Relaxed structures from a DFT study of interstitial O near the interface of amorphous HfO2 on amorphous SiO2

They can include metastable forms and reference structures, such as a clean host or a free molecule. Learned potentials proposed many of the starting structures, and made any amorphous part.

A periodic cell (Hf40O151Si35, charge -1, net moment 1 μB), relaxed in r2SCAN:
226
Lattice="11 0 0 0 11 0 0 0 24.3671" pbc="T T T"
O 7.062 3.666 0.114
Hf 8.044 7.387 0.125
Si 8.009 2.325 0.191
Hf 3.275 10.759 0.254
O 0.818 8.66 0.536
O 1.195 3.283 0.556
O 7.031 1.206 0.904
Hf 4.338 7.612 0.915
O 9.351 2.773 1.02
Hf 10.591 4.641 1.124
O 8.723 5.737 1.24
O 6.263 8.059 1.238
O 1.538 0.285 1.317
Hf 10.785 10.278 1.284
O 9.037 8.705 1.447
Hf 7.322 10.113 1.525
O 3.474 9.316 1.849
O 3.948 0.889 1.856
O 9.113 0.204 2.008
Hf 2.237 2.175 2.089
O 0.535 5.99 2.276
O 4.163 3.339 2.389
O 3.349 6.738 2.422
Hf 5.662 1.954 2.6
O 7.414 2.943 2.862
Hf 7.771 4.942 2.9
O 5.862 10.852 2.889
O 0.277 1.77 3.041
O 0.203 9.184 3.012
Hf 9.304 1.954 3.142
O 9.769 4.186 3.15
Hf 1.621 7.683 3.238
O 1.787 3.766 3.329
O 5.835 5.479 3.271
O 7.662 9.351 3.394
Hf 3.81 5.021 3.547
Hf 3.703 10.518 3.503
Hf 9.376 8.356 3.577
O 8.197 6.696 3.874
O 2.601 1.143 3.965
Hf 0.287 5.12 4.288
O 2.771 8.851 4.401
O 8.301 0.7 4.465
O 10.933 7.186 4.525
O 5.461 1.787 4.567
O 2.152 6.09 4.572
Hf 6.711 10.318 4.894
Hf 1.135 2.144 5.018
O 7.425 4.485 5.127
O 9.926 2.515 5.242
Hf 6.549 6.416 5.228
O 4.716 10.315 5.165
O 3.832 4.005 5.293
O 6.176 8.371 5.317
O 4.532 6.396 5.458
O 9.286 8.974 5.526
O 0.241 0.356 5.579
O 1.189 4.024 5.757
O 9.975 5.362 5.864
Hf 4.19 8.45 6.09
Hf 4.485 2.325 6.216
Hf 9.215 0.601 6.284
Hf 8.769 3.813 6.388
Hf 2.679 5.305 6.549
Hf 9.899 7.321 6.544
O 2.473 1.822 6.611
O 7.82 6.747 6.801
O 7.376 10.812 6.764
O 2.94 9.904 6.92
Hf 1.023 10.255 7.014
O 0.607 8.308 7.187
O 4.952 0.755 7.41
O 8.389 2.043 7.395
O 3.093 7.146 7.389
O 5.874 3.1 7.514
O 1.018 5.691 7.776
O 5.051 8.891 7.856
O 10.151 10.622 7.851
O 3.298 3.909 8.001
O 0.107 2.968 8.064
O 8.836 4.642 8.191
Hf 6.723 1.129 8.378
O 5.504 6.007 8.379
O 1.63 0.305 8.642
Hf 1.914 2.358 8.627
O 9.648 7.229 8.647
Hf 3.793 10.62 8.676
Hf 7.649 6.301 8.817
Hf 1.674 7.426 8.861
Hf 5.109 4.133 9.145
Hf 10.668 4.623 9.098
Hf 4.77 7.689 9.435
O 3.08 8.902 9.499
O 8.204 0.138 9.595
O 5.704 10.747 9.608
O 3.577 1.57 9.675
O 6.87 7.924 9.698
Hf 10.189 10.528 9.844
O 0.461 8.85 9.897
O 6.189 2.462 10.059
O 6.819 4.864 10.057
O 3.219 6.4 10.074
O 0.701 6.097 10.187
O 1.221 3.565 10.338
O 9.078 6.127 10.374
O 9.522 3.604 10.639
Hf 7.119 9.729 10.667
O 0.035 0.927 10.906
O 3.997 3.977 10.938
Hf 10.392 7.528 10.985
O 9.15 9.158 10.968
O 5.121 8.696 11.315
Hf 7.607 3.571 11.366
Hf 4.375 1.969 11.482
Hf 2.324 5.246 11.505
Hf 10.851 2.628 11.805
O 4.199 0.076 11.99
O 1.019 7.06 12.31
O 7.234 10.808 12.302
O 8.763 2.036 12.428
O 2.592 2.15 12.512
O 7.812 5.196 12.505
Si 4.345 9.559 12.454
O 6.285 2.297 12.623
O 0.72 4.368 12.801
Si 7.478 1.204 13.027
O 7.282 7.838 13.024
O 2.931 8.939 12.963
O 3.404 5.84 13.136
O 9.71 7.12 13.065
Si 8.173 6.514 13.327
Si 0.285 7.089 13.742
O 1.47 10.957 13.739
Si 1.848 1.53 13.812
O 5.31 9.582 13.768
O 0.387 2.285 13.867
Si 6.336 8.449 14.228
Si 1.98 9.488 14.157
O 9.532 3.971 14.44
Si 0.187 4.184 14.412
O 0.7 8.507 14.41
Si 4.287 5.964 14.466
O 7.588 0.882 14.606
O 5.424 7.146 14.583
O 5.018 4.511 14.695
O 0.338 5.856 14.729
O 8.05 6.12 14.888
O 2.789 1.798 15.082
O 7.382 9.221 15.245
Si 8.493 4.664 15.473
O 2.849 9.576 15.508
Si 7.863 10.731 15.699
O 3.434 6.226 15.85
O 0.767 3.778 15.89
O 7.191 3.786 15.901
Si 5.574 3.824 16.059
O 9.414 10.877 16.187
O 4.97 2.34 16.336
Si 3.428 1.885 16.556
O 9.36 4.977 16.778
O 7.074 0.117 17.048
O 0.43 1.377 16.965
Si 3.363 9.919 16.983
O 4.945 9.704 17.138
Si 0.959 2.912 17.22
O 3.215 0.485 17.316
O 4.994 4.691 17.318
Si 4.127 6.068 17.309
Si 10.081 0.631 17.465
O 2.566 2.922 17.459
O 5.234 7.202 17.626
O 2.571 8.973 18.009
Si 6.188 10.205 18.015
O 9.202 1.81 18.209
Si 8.995 5.596 18.203
O 7.612 6.377 18.167
O 3.013 6.336 18.459
O 6.969 8.883 18.539
O 0.217 3.406 18.592
O 10.189 6.593 18.59
O 10.376 10.525 18.612
Si 6.458 7.355 18.655
Si 2.663 7.798 19.11
Si 9.745 3.011 19.178
O 8.804 4.32 19.165
O 5.89 0.11 19.322
O 1.236 7.693 19.8
Si 10.707 7.263 19.95
Si 9.861 10.19 20.112
O 6.027 6.988 20.178
O 3.764 8.274 20.214
O 9.857 8.591 20.31
O 8.358 10.722 20.334
Si 6.914 0.411 20.539
O 7.119 1.999 20.723
O 9.66 2.601 20.757
O 10.506 6.157 21.118
Si 4.809 7.453 21.151
O 10.876 10.901 21.155
Si 8.278 2.701 21.617
O 3.966 6.197 21.715
O 6.238 10.844 21.877
O 7.793 4.195 21.999
O 5.447 8.386 22.325
Si 0.404 0.317 22.615
O 0.963 1.855 22.603
O 1.064 7.503 22.582
O 5.218 4.164 22.726
Si 10.697 6.577 22.672
O 2.602 4.087 22.784
Si 3.897 5.091 22.913
O 1.711 10.271 22.948
O 8.427 1.912 23.036
Si 6.114 9.716 22.998
Si 6.718 4.584 23.162
O 9.469 7.469 23.165
Si 1.949 2.79 23.517
O 6.826 6.131 23.519
Si 1.617 8.659 23.522
O 10.85 5.321 23.666
O 3.199 8.596 23.839
O 7.498 9.391 23.785
O 10.395 10.971 23.794
O 3.07 1.78 24.101
O 5.202 10.31 24.201
O 3.965 5.905 24.299

A periodic cell (Hf40O151Si35), relaxed in HSE06:
226
Lattice="11 0 0 0 11 0 0 0 24.3671" pbc="T T T"
O 7.005 3.687 0.044
Hf 8.036 7.36 0.142
Si 7.968 2.381 0.165
Hf 3.325 10.782 0.197
O 1.189 3.267 0.535
O 0.805 8.765 0.567
O 7.011 1.275 0.924
Hf 4.333 7.618 0.87
O 9.286 2.814 1.048
Hf 10.585 4.62 1.127
O 6.246 8.026 1.195
O 1.662 0.28 1.256
O 9.024 8.712 1.401
Hf 10.832 10.437 1.379
O 8.718 5.829 1.477
Hf 7.26 10.096 1.473
O 3.99 0.922 1.845
O 3.476 9.309 1.839
O 9.002 0.15 1.96
Hf 2.233 2.12 2.041
O 0.647 5.872 2.262
O 3.449 6.73 2.446
O 4.158 3.408 2.502
Hf 5.645 1.976 2.674
O 0.143 1.369 2.87
O 5.833 10.818 2.912
O 7.371 3.029 2.956
O 0.199 9.145 2.984
Hf 9.23 1.885 3.081
O 9.816 4.121 3.2
Hf 7.909 4.973 3.2
Hf 1.628 7.638 3.192
O 7.537 9.157 3.296
O 1.484 3.448 3.377
Hf 9.337 8.307 3.404
Hf 3.724 10.476 3.468
O 5.998 5.536 3.604
Hf 4.03 5.116 3.654
O 2.537 1.026 3.887
O 8.182 0.604 4.349
Hf 0.388 4.992 4.288
O 8.35 6.687 4.314
O 10.927 7.113 4.382
O 2.761 8.773 4.417
O 2.204 5.977 4.542
O 5.345 1.711 4.605
Hf 6.666 10.129 4.829
Hf 1.117 1.974 4.97
O 10.001 2.321 5.142
O 4.677 10.195 5.186
O 3.875 3.899 5.284
O 9.291 9.099 5.307
O 7.66 4.442 5.415
O 6.153 8.204 5.431
O 4.517 6.289 5.568
O 0.294 0.166 5.682
Hf 6.575 6.264 5.652
O 1.267 3.884 5.784
O 10.187 5.304 5.984
Hf 9.214 0.345 6.063
Hf 4.117 8.39 6.103
Hf 9.839 7.303 6.2
Hf 4.439 2.217 6.312
Hf 2.732 5.162 6.538
O 2.422 1.658 6.59
Hf 9.101 3.628 6.551
O 7.312 10.661 6.676
O 8.394 1.843 7.137
O 8.063 6.786 7.058
O 0.437 8.053 7.141
Hf 0.841 10.08 7.228
O 3.011 7.078 7.279
O 2.798 9.768 7.302
O 4.898 0.58 7.506
O 5.93 2.892 7.561
O 9.822 10.343 7.761
O 3.441 3.684 7.883
O 5.076 8.736 7.88
O 0.017 3.042 7.999
O 1.252 5.482 8.018
O 5.838 5.788 8.131
Hf 6.784 0.977 8.197
O 8.828 4.274 8.447
Hf 1.838 2.259 8.487
O 0.924 0.456 8.698
Hf 1.683 7.383 8.784
Hf 4.028 10.361 8.916
Hf 7.811 6.035 8.958
Hf 5.146 3.978 9.172
Hf 10.835 4.619 9.24
O 9.813 6.49 9.269
Hf 4.956 7.413 9.359
O 3.352 1.308 9.48
O 3.608 5.752 9.548
O 6.107 10.468 9.542
O 8.437 1.103 9.642
O 3.198 8.496 9.596
O 0.443 8.916 9.591
Hf 10.123 10.798 9.73
O 6.971 7.629 9.801
O 5.965 2.21 10.031
O 6.898 4.604 10.164
O 1.356 3.512 10.3
O 1.081 6.226 10.511
Hf 7.969 2.886 10.585
O 9.105 9.286 10.678
O 3.959 3.705 10.943
O 9.819 3.69 10.888
O 4.007 6.239 10.868
Hf 10.418 7.659 10.898
Hf 7.083 9.407 10.961
O 10.832 0.895 11.162
O 5.175 8.505 11.256
O 3.861 10.659 11.265
Hf 4.176 1.735 11.371
Hf 2.498 5.044 11.617
Hf 0.242 2.61 11.904
O 8.934 6.651 11.866
Si 4.188 9.39 12.204
O 7.299 10.909 12.168
O 2.369 1.981 12.371
O 7.855 2.432 12.451
O 0.385 7.766 12.583
O 5.416 1.615 12.886
O 0.933 4.371 13.02
O 7.226 8.216 12.965
O 2.931 8.721 12.972
Si 6.967 1.207 13.056
O 3.289 5.809 13.279
Si 8.358 7.057 13.292
O 5.184 9.779 13.453
Si 1.842 1.447 13.849
O 0.319 1.934 13.799
O 1.95 10.869 13.92
O 7.674 5.855 14.12
Si 0.042 7.584 14.134
Si 6.136 8.674 14.139
O 9.436 7.787 14.261
Si 2.272 9.367 14.324
O 9.617 4.193 14.417
O 5.306 7.324 14.393
Si 0.212 4.579 14.51
Si 4.281 6.047 14.506
O 7.406 0.916 14.582
O 5.073 4.644 14.721
O 0.405 6.156 14.764
O 2.803 2.103 14.942
O 0.933 8.684 14.892
Si 8.347 4.845 15.2
O 7.048 9.369 15.283
O 3.325 9.327 15.542
Si 7.655 10.837 15.734
O 7.227 3.839 15.816
O 0.722 3.876 15.87
O 3.555 6.338 15.937
Si 5.614 3.895 16.051
O 9.207 10.893 16.23
O 4.976 2.423 16.284
Si 3.434 1.967 16.418
O 8.941 5.702 16.434
O 0.331 1.401 16.837
O 6.828 0.249 17.049
O 3.2 0.491 16.994
Si 3.386 9.907 17.039
Si 0.929 2.903 17.14
O 5.07 4.725 17.349
Si 4.343 6.181 17.343
Si 10.023 0.63 17.43
O 2.527 2.887 17.393
O 5.602 7.183 17.493
O 4.832 9.666 17.641
Si 9.011 5.761 18.034
O 2.398 9.094 18.019
O 9.167 1.774 18.217
Si 6.174 10.319 18.17
O 0.216 3.382 18.516
O 10.379 6.476 18.493
O 3.294 6.568 18.507
O 8.789 4.296 18.649
O 7.084 9.049 18.58
O 10.396 10.559 18.587
O 7.856 6.616 18.687
Si 6.574 7.523 18.733
Si 9.714 3.059 19.045
Si 2.666 7.939 19.129
O 5.934 0.221 19.468
O 1.283 7.599 19.812
Si 10.743 7.211 19.882
Si 9.894 10.181 20.085
O 5.887 7.202 20.155
O 9.911 8.572 20.185
O 3.651 8.497 20.303
O 8.41 10.739 20.39
Si 6.997 0.471 20.643
O 9.632 2.856 20.66
O 7.175 2.057 20.772
O 10.5 6.167 21.1
Si 4.698 7.603 21.161
O 10.876 10.881 21.174
Si 8.313 2.835 21.606
O 3.894 6.309 21.698
O 7.763 4.304 21.966
O 6.319 10.919 21.987
O 5.393 8.466 22.359
Si 0.416 0.342 22.617
O 0.987 1.877 22.559
O 5.174 4.249 22.639
O 1.01 7.533 22.64
Si 10.652 6.595 22.656
O 2.573 4.128 22.756
Si 3.849 5.16 22.855
O 1.72 10.301 22.936
O 8.504 2.044 23.024
Si 6.146 9.733 23.029
Si 6.665 4.631 23.121
O 9.4 7.455 23.125
Si 1.957 2.811 23.48
Si 1.577 8.711 23.546
O 6.781 6.152 23.555
O 10.762 5.351 23.691
O 3.174 8.647 23.837
O 7.522 9.361 23.789
O 10.456 0.063 23.854
O 3.092 1.815 24.072
O 3.912 5.934 24.262
O 5.287 10.303 24.292

A periodic cell (Hf40O151Si35), relaxed in HSE06:
226
Lattice="11 0 0 0 11 0 0 0 24.3671" pbc="T T T"
O 7.022 3.687 0.058
Si 7.984 2.378 0.18
Hf 8.032 7.352 0.158
Hf 3.326 10.774 0.215
O 1.202 3.274 0.559
O 0.814 8.763 0.579
O 7.018 1.266 0.922
Hf 4.33 7.61 0.889
O 9.294 2.808 1.075
Hf 10.585 4.621 1.146
O 6.24 8.016 1.216
O 1.659 0.283 1.274
O 9.017 8.715 1.407
Hf 10.835 10.433 1.4
O 8.718 5.826 1.5
Hf 7.26 10.088 1.479
O 3.997 0.909 1.861
O 3.475 9.305 1.852
O 9.002 0.146 1.976
Hf 2.246 2.119 2.061
O 0.651 5.861 2.282
O 4.154 3.394 2.518
O 3.438 6.718 2.459
Hf 5.651 1.969 2.692
O 0.143 1.36 2.909
O 5.838 10.812 2.929
O 7.373 3.022 2.977
O 0.194 9.131 2.995
Hf 9.229 1.881 3.104
O 9.816 4.116 3.221
Hf 7.911 4.974 3.236
Hf 1.621 7.628 3.211
O 7.529 9.147 3.306
O 1.492 3.443 3.4
Hf 9.323 8.296 3.409
Hf 3.729 10.47 3.485
O 5.989 5.505 3.646
Hf 4.017 5.11 3.668
O 2.541 1.017 3.904
Hf 0.389 4.975 4.319
O 8.355 6.679 4.325
O 8.179 0.597 4.366
O 10.918 7.099 4.387
O 2.763 8.767 4.435
O 5.342 1.704 4.619
O 2.187 5.979 4.572
Hf 6.67 10.112 4.854
Hf 1.117 1.959 4.99
O 9.998 2.327 5.171
O 4.678 10.191 5.209
O 3.896 3.908 5.315
O 9.286 9.101 5.308
O 7.671 4.442 5.456
O 4.461 6.32 5.533
O 6.14 8.185 5.46
O 0.289 0.165 5.729
Hf 6.532 6.231 5.709
O 1.286 3.871 5.806
O 10.195 5.297 6.028
Hf 9.204 0.338 6.081
Hf 4.116 8.39 6.116
Hf 9.857 7.306 6.193
Hf 4.454 2.214 6.331
O 2.434 1.652 6.607
Hf 9.111 3.618 6.593
Hf 2.757 5.168 6.562
O 7.298 10.674 6.694
O 8.076 6.82 7.028
O 0.485 8.033 7.107
O 8.395 1.84 7.16
Hf 0.805 10.076 7.293
O 3.189 7.027 7.45
O 2.764 9.725 7.358
O 4.899 0.587 7.542
O 5.924 2.908 7.567
O 9.786 10.321 7.779
O 3.425 3.699 7.91
O 5.08 8.783 7.884
O 0.004 3.086 7.998
O 1.275 5.517 8.018
O 5.844 5.82 7.965
Hf 6.783 1.012 8.239
Hf 1.829 2.264 8.485
O 8.777 4.238 8.534
O 0.855 0.511 8.704
Hf 1.696 7.415 8.78
Hf 7.806 6.084 8.891
Hf 4.035 10.347 8.932
Hf 5.101 4.035 9.196
Hf 10.844 4.653 9.245
O 9.801 6.506 9.241
Hf 4.902 7.375 9.293
O 3.332 1.289 9.498
O 0.458 8.94 9.536
O 6.112 10.478 9.607
O 8.433 1.166 9.666
O 3.207 8.491 9.659
Hf 10.039 10.884 9.743
O 6.938 7.627 9.757
O 3.806 5.789 9.889
O 5.989 2.262 10.016
O 6.809 4.743 10.106
O 1.409 3.545 10.26
Hf 7.959 3.082 10.541
O 1.083 6.275 10.482
O 9.072 9.277 10.603
O 9.884 3.701 10.88
Hf 10.434 7.709 10.867
O 4.003 3.649 10.982
Hf 7.064 9.33 10.961
O 10.871 0.88 11.178
O 5.141 8.333 11.266
O 3.921 10.594 11.254
Hf 4.224 1.684 11.352
Hf 2.609 5.071 11.432
Hf 0.3 2.611 11.884
O 9.012 6.664 11.889
Si 4.207 9.309 12.185
O 7.464 10.799 12.205
O 2.417 1.899 12.337
O 7.484 3.526 12.439
O 8.109 2.209 12.477
O 0.384 7.942 12.548
O 5.533 1.541 12.823
O 1.053 4.356 12.954
O 3.502 5.902 12.987
O 7.274 8.191 12.963
O 2.962 8.706 13.011
Si 7.024 1.045 13.077
Si 8.433 7.069 13.315
O 5.255 9.737 13.389
Si 1.883 1.44 13.832
O 0.365 1.943 13.777
O 1.983 10.867 13.978
Si 0.086 7.638 14.094
Si 6.188 8.65 14.134
O 7.751 5.902 14.183
O 9.675 4.168 14.271
O 9.487 7.841 14.279
Si 0.267 4.581 14.406
Si 4.334 6.037 14.356
O 5.367 7.304 14.396
Si 2.329 9.367 14.363
O 7.408 0.869 14.621
O 5.073 4.61 14.595
O 0.441 6.166 14.61
O 2.838 2.151 14.897
O 1.003 8.659 14.929
Si 8.425 4.774 15.132
O 7.067 9.344 15.303
O 3.409 9.345 15.561
O 7.238 3.828 15.736
O 3.487 6.298 15.731
O 0.742 3.916 15.801
Si 7.676 10.802 15.784
Si 5.622 3.917 15.957
O 4.968 2.463 16.28
O 9.224 10.895 16.27
Si 3.418 2.013 16.395
O 9.149 5.459 16.405
O 0.309 1.465 16.83
O 3.119 0.535 16.942
O 6.847 0.235 17.086
Si 0.907 2.974 17.098
Si 3.363 9.959 17.051
O 5.079 4.828 17.203
Si 4.216 6.21 17.182
O 2.507 2.942 17.362
O 5.34 7.344 17.439
Si 10.028 0.677 17.453
O 4.766 9.821 17.752
Si 8.956 5.731 17.972
O 2.357 9.096 17.971
O 9.163 1.825 18.229
O 7.646 6.571 18.221
Si 6.163 10.358 18.232
O 3.104 6.502 18.321
O 0.17 3.487 18.454
O 10.218 6.557 18.52
Si 6.447 7.511 18.604
O 7.005 9.03 18.603
O 10.42 10.618 18.617
O 8.727 4.351 18.766
Si 2.607 7.888 19.032
Si 9.702 3.117 19.057
O 5.968 0.28 19.518
O 1.236 7.593 19.764
Si 10.691 7.239 19.895
O 5.896 7.086 20.067
Si 9.912 10.223 20.108
O 3.66 8.38 20.175
O 9.898 8.616 20.22
O 8.43 10.781 20.402
Si 7.031 0.522 20.688
O 9.678 2.881 20.673
O 7.213 2.106 20.806
O 10.479 6.186 21.11
Si 4.721 7.551 21.078
O 10.9 10.904 21.197
Si 8.365 2.87 21.631
O 3.924 6.288 21.691
O 7.811 4.336 22.002
O 6.366 10.964 22.034
O 5.41 8.498 22.222
Si 0.431 0.349 22.647
O 1 1.882 22.59
O 5.199 4.237 22.646
O 1.01 7.536 22.642
Si 10.653 6.595 22.67
O 2.594 4.123 22.772
Si 3.875 5.152 22.86
O 8.55 2.066 23.043
Si 6.144 9.719 22.999
O 1.732 10.301 22.957
Si 6.683 4.634 23.137
O 9.404 7.451 23.151
Si 1.973 2.816 23.507
O 6.769 6.159 23.566
Si 1.585 8.704 23.558
O 10.77 5.349 23.704
O 3.182 8.628 23.843
O 7.501 9.327 23.786
O 10.463 0.06 23.873
O 3.102 1.815 24.102
O 3.931 5.93 24.265
O 5.269 10.263 24.267

A periodic cell (Hf40O151Si35, charge -1, net moment 1 μB), relaxed in HSE06:
226
Lattice="11 0 0 0 11 0 0 0 24.3671" pbc="T T T"
O 7.044 3.643 0.06
Si 8.025 2.341 0.166
Hf 7.99 7.385 0.156
Hf 3.261 10.758 0.266
O 1.135 3.311 0.576
O 0.826 8.639 0.568
O 7.071 1.208 0.886
Hf 4.311 7.584 0.926
O 9.33 2.803 1.042
Hf 10.539 4.67 1.148
O 6.223 8.059 1.237
O 8.665 5.758 1.315
Hf 10.784 10.243 1.307
O 1.519 0.263 1.377
O 9.016 8.702 1.471
Hf 7.368 10.134 1.552
O 3.532 9.334 1.825
O 3.942 0.893 1.869
O 9.136 0.21 2.031
Hf 2.221 2.18 2.095
O 0.512 5.976 2.323
O 4.159 3.341 2.395
O 3.32 6.732 2.443
Hf 5.657 1.955 2.604
O 7.398 2.958 2.882
O 5.884 10.865 2.876
Hf 7.742 4.955 2.997
O 0.173 9.141 3.04
O 0.268 1.806 3.077
Hf 9.295 1.974 3.16
O 9.752 4.195 3.192
Hf 1.584 7.642 3.278
O 1.801 3.775 3.352
O 5.818 5.479 3.35
O 7.66 9.339 3.42
Hf 3.684 10.518 3.491
Hf 3.793 5.002 3.554
Hf 9.36 8.331 3.641
O 2.588 1.146 3.968
O 8.177 6.689 3.995
Hf 0.278 5.095 4.339
O 2.758 8.848 4.378
O 8.297 0.698 4.465
O 5.435 1.773 4.563
O 2.148 6.081 4.61
O 10.908 7.143 4.571
Hf 6.697 10.313 4.891
Hf 1.138 2.134 5.04
O 4.709 10.284 5.132
O 7.433 4.484 5.202
O 9.912 2.517 5.276
O 3.853 4.014 5.308
Hf 6.553 6.413 5.368
O 6.181 8.363 5.367
O 4.53 6.401 5.536
O 0.249 0.348 5.603
O 9.293 8.941 5.574
O 1.211 4.015 5.782
O 10.001 5.333 5.991
Hf 4.17 8.452 6.085
Hf 4.484 2.325 6.23
Hf 9.223 0.594 6.27
Hf 8.758 3.801 6.48
O 2.484 1.829 6.627
Hf 2.718 5.303 6.57
Hf 9.876 7.285 6.639
O 7.376 10.808 6.748
O 2.918 9.896 6.901
O 7.833 6.732 6.951
Hf 1.002 10.21 7.028
O 0.603 8.256 7.212
O 4.942 0.731 7.385
O 8.402 2.008 7.409
O 3.119 7.141 7.444
O 5.891 3.066 7.525
O 1.096 5.644 7.843
O 5.026 8.915 7.845
O 10.129 10.588 7.833
O 3.34 3.883 8.006
O 0.115 2.951 8.064
Hf 6.722 1.082 8.345
O 8.778 4.55 8.335
O 5.558 5.965 8.416
O 1.624 0.292 8.627
Hf 1.921 2.337 8.645
Hf 3.791 10.601 8.663
O 9.724 6.942 8.771
Hf 1.664 7.409 8.898
Hf 7.725 6.296 9.018
Hf 5.12 4.12 9.149
Hf 10.714 4.609 9.073
Hf 4.753 7.675 9.388
O 3.059 8.89 9.484
O 8.189 0.15 9.583
O 6.842 7.974 9.604
O 5.699 10.758 9.604
O 3.586 1.548 9.662
Hf 10.182 10.561 9.824
O 0.432 8.857 9.854
O 6.245 2.459 10.033
O 3.2 6.39 10.082
O 6.78 4.903 10.217
O 1.223 3.569 10.348
O 0.656 6.062 10.258
Hf 7.119 9.711 10.663
O -0.001 1.021 10.816
O 9.522 3.792 10.764
O 4.008 3.947 10.911
O 9.155 9.212 10.915
Hf 10.373 7.539 10.981
O 8.638 6.489 11.112
Hf 7.576 3.425 11.307
O 5.101 8.687 11.252
Hf 4.367 1.926 11.483
Hf 2.342 5.238 11.51
Hf 10.843 2.647 11.847
O 4.169 0.033 11.97
O 1 7.105 12.321
O 7.249 10.787 12.292
O 8.747 2.017 12.408
Si 4.363 9.521 12.432
O 2.653 2.172 12.501
O 7.244 5.132 12.505
O 6.28 2.224 12.617
Si 8.166 6.595 12.737
O 7.225 7.936 12.77
O 0.782 4.364 12.898
Si 7.49 1.158 13.035
O 3.01 8.831 13.001
O 3.431 5.863 13.092
O 9.708 7.351 13.079
O 1.657 10.9 13.637
Si 1.87 1.486 13.748
O 0.364 2.054 13.72
Si 0.235 7.24 13.727
O 5.353 9.57 13.726
Si 6.404 8.425 14.102
Si 2.077 9.459 14.163
O 8.001 6.051 14.337
O 9.563 4.02 14.357
Si 0.168 4.419 14.431
Si 4.332 5.99 14.404
O 0.739 8.591 14.44
O 5.51 7.124 14.491
O 7.66 0.835 14.6
O 4.977 4.506 14.64
O 0.293 6.021 14.747
O 2.769 1.804 15.043
O 7.471 9.151 15.13
Si 8.431 4.788 15.244
O 2.903 9.57 15.534
Si 7.927 10.641 15.653
O 0.735 3.804 15.809
O 7.19 3.875 15.774
O 3.504 6.301 15.794
Si 5.573 3.852 15.991
O 9.466 10.785 16.176
O 4.978 2.367 16.281
Si 3.434 1.908 16.497
O 9.2 5.368 16.52
O 0.443 1.385 16.866
O 7.109 0.004 16.981
Si 3.359 9.95 17.012
Si 0.959 2.916 17.128
O 4.926 9.713 17.209
O 3.227 0.527 17.291
O 5.015 4.722 17.254
Si 4.174 6.115 17.256
Si 10.139 0.593 17.413
O 2.559 2.959 17.372
O 5.299 7.211 17.613
O 2.539 9.031 18.044
Si 6.195 10.223 18.025
O 9.231 1.748 18.145
Si 8.986 5.661 18.073
O 7.665 6.489 18.308
O 3.046 6.387 18.389
O 0.202 3.41 18.483
O 10.253 6.51 18.564
O 10.511 10.546 18.59
Si 6.441 7.386 18.726
O 6.91 8.924 18.668
O 8.759 4.266 18.837
Si 9.727 3.008 19.051
Si 2.659 7.812 19.094
O 5.954 0.234 19.257
O 1.25 7.624 19.796
Si 10.711 7.231 19.921
Si 9.928 10.195 20.062
O 5.959 6.953 20.209
O 3.739 8.278 20.22
O 9.886 8.593 20.215
O 8.44 10.777 20.223
Si 6.988 0.428 20.482
O 7.149 2.004 20.746
O 9.642 2.722 20.656
O 10.452 6.182 21.127
Si 4.757 7.45 21.176
O 10.892 10.879 21.17
Si 8.305 2.754 21.588
O 3.899 6.211 21.75
O 6.348 10.751 21.774
O 7.766 4.229 21.961
O 5.42 8.377 22.338
Si 0.396 0.3 22.637
O 0.939 1.844 22.63
O 0.99 7.543 22.587
O 5.192 4.177 22.695
Si 10.625 6.617 22.679
O 2.571 4.075 22.803
Si 3.864 5.083 22.924
O 8.515 1.986 23.013
Si 6.096 9.726 22.96
O 1.707 10.267 22.985
Si 6.692 4.584 23.135
O 9.391 7.5 23.165
O 6.804 6.117 23.537
Si 1.6 8.651 23.543
Si 1.894 2.802 23.552
O 10.779 5.379 23.697
O 7.43 9.406 23.835
O 10.392 10.939 23.813
O 3.177 8.563 23.853
O 5.116 10.431 24.024
O 2.996 1.811 24.192
O 3.945 5.868 24.322
